Simulation summary

We ran r²SCAN+rVV10 on the ligand transfer F* + AlCl(CH3)2 → Cl* + AlF(CH3)2, which hands Cl to a top Y atom (originally bonded to 8 F) on YF3(010) (1.66 nm² cell) and found that its Bader charge of the reacting F atom at the transition state is -0.88 e, its Bader charge of the reacting Al atom at the transition state is 2.43 e and its Bader charge of the reacting Cl atom at the transition state is -0.77 e.